First-principles data

r²SCAN+rVV10 run on YTeSe (Immm) finished: daylight through a 10 nm film = 63 %
r²SCAN + SOC run on FePO4 (Cmcm) finished: magnetic anisotropy constant = 0.12 MJ/m³, magnetic anisotropy energy = 0.047 meV per magnetic atom
r2SCAN meta-GGA run on ZnAuLa (P-6m2) finished: quadrupole coupling size (Au) = 583 MHz, highest NQR line (Au) = 291 MHz
r²SCAN+rVV10 with HSE06 band edges run on cubic PbS(100)/orthorhombic Ba2PdF6(100) (remark: this method missed its lab check) finished: conduction offset (film less substrate) = -0.68 eV
r²SCAN + SOC run on HfBa2Se2S2 (I4/mmm), holes in the valence band (remark: The undoped crystal's own electrons and holes change the coefficient by 10 μV/K or more up to 10¹⁹ per cm³ at 900 K, and the second set's often at heavier doping and lower temperature too. Those values hang on the gap, and on giving electrons and holes the same relaxation time. r2SCAN usually makes a gap too narrow. HSE06 gives these bands a gap of 1.27 eV) finished: Seebeck coefficient at 900 K (doping 1e+18 per cm³) = 56 μV/K
r²SCAN + SOC run on Y5Co5Ga (Cmcm) finished: magnetic anisotropy constant = 0.38 MJ/m³, magnetic anisotropy energy = 0.10 meV per magnetic atom
r2SCAN meta-GGA run on AuAgPdBa (R3m) finished: field gradient Vzz (Au) = 34.3 ×10²¹ V/m², field gradient's asymmetry (Au) = 0.00
r²SCAN with HSE06 band edges run on WSrBa2O6 (R-3), K(Ba) center, in the growth limit that most favours this defect finished: formation energy with Fermi level in mid gap = 0.01 eV
r²SCAN+U run on GaEuGe (P63/mmc) finished: Curie Weiss temperature = -2.8 K
r²SCAN+rVV10 run on SnPuBr5 (P-1) finished: site moments (Pu) = 4.80 μB
r2SCAN meta-GGA run on NbVAl2 (P4/mmm) finished: universal anisotropy index = 7.1
r2SCAN meta-GGA run on Ir3NiSr2Si4 (P-4m2) finished: bulk modulus = 134 GPa
r²SCAN+rVV10 run on Zn2Cd2TeSe3 (C2) finished: rms displacement along one axis at 298 K (Cd) = 0.137 Å, rms displacement along one axis at 298 K (Zn) = 0.126 Å, rms displacement along one axis at 298 K (Te) = 0.114 Å, rms displacement along one axis at 298 K (Se) = 0.113 Å
r2SCAN meta-GGA run on CaSi6N8 (Imm2) (remark: signs depend on the cell's orientation) finished: second-harmonic coefficient (d31) = 0.20 pm/V
r2SCAN meta-GGA run on MnMgLa2Se5 (Cmc21) finished: slowest magnon speed = 0.12 km/s
r2SCAN meta-GGA run on Hg3Au2Sc3 (P-62m) finished: quadrupole coupling size (Au) = 138 MHz, highest NQR line (Au) = 68.9 MHz, field gradient Vzz (Hg) = -22.9 ×10²¹ V/m², field gradient's asymmetry (Hg) = 0.97, quadrupole coupling size (Hg) = 214 MHz, highest NQR line (Hg) = 123 MHz
r²SCAN + SOC run on WMoTe2Se2 (P3m1) finished: valence spin splitting = 460 meV
r²SCAN+U run on IrSnCrO6 (P42nm) finished: field gradient's asymmetry (Cr) = 0.29
r2SCAN meta-GGA run on KHg2F7 (Cmmm) finished: quadrupole coupling size (Hg) = 105 MHz, highest NQR line (Hg) = 54.0 MHz
r2SCAN meta-GGA run on Ba6Si2Sb (Immm) finished: electrons outside the atoms per formula unit = 0.31
r²SCAN+rVV10 run on Ba8As3P2 (P2/m) finished: calculated least direct gap = 0.50 eV
r²SCAN + SOC run on ZnAu6V (P4/mmm) finished: orbital moments (spins along c, V) = 0.025 μB, orbital moments (spins along [110], V) = 0.042 μB
r2SCAN meta-GGA run on Ir3Hf2Sc (P4/mmm) finished: field gradient Vzz (Hf) = -2.45 ×10²¹ V/m²
r²SCAN with HSE06 band edges run on Ga3InO6 (P-1), Fe(Ga) center, Wyckoff position 2i (0.42, 0.69, 0.82), at the chemical potential limit that most favours the defect finished: formation energy with Fermi level at valence band top (charge +1) = -1.14 eV, formation energy with Fermi level at valence band top (charge 0) = 0.22 eV
HSE06 + SOC run on Mo2Sr3N6 (Imm2) finished: undoped conductivity over relaxation time (900 K) = 5.6e-05 ×10¹⁸ per Ω m s
r²SCAN + SOC run on Pt2WV (Cmmm) finished: orbital moments (spins along a, V) = 0.020 μB
r2SCAN meta-GGA run on AuCu2Ni (I-4m2) finished: quadrupole coupling size (Au) = 54.0 MHz, highest NQR line (Au) = 27.0 MHz
r²SCAN+rVV10 run on IrSr3Ba (Cmc21) finished: field gradient Vzz (Ba) = 3.30 ×10²¹ V/m², field gradient's asymmetry (Ba) = 0.23, quadrupole coupling size (Ba) = 18.9 MHz, highest NQR line (Ba) = 9.51 MHz, field gradient Vzz (Ir) = 12.1 ×10²¹ V/m², field gradient's asymmetry (Ir) = 0.20
r2SCAN meta-GGA run on Chevrel-phase Mo6PbS8 finished: net moment = 0.00 μB per atom
r2SCAN meta-GGA run on SnIn2Mg (Cmmm) finished: energy above hull = 99 meV/atom
r²SCAN+rVV10 run on CsEuHgTe3 (Cmcm) finished: field gradient Vzz (Eu) = -2.08 ×10²¹ V/m², field gradient's asymmetry (Eu) = 0.86
r²SCAN+rVV10 run on CsCl-type TiTc(100)/monoclinic B4C(010) stack (remark: this method failed a lab check: work of separation) finished: work of separation = 5.21 J/m²